DFT results

Compound, Space group, Theory, Bulk modulus [GPa]
Nb2Mn3Pd, P63/mmc, DFT (PBEsol), 254
NaAuI6, P-1, r2SCAN meta-GGA, 7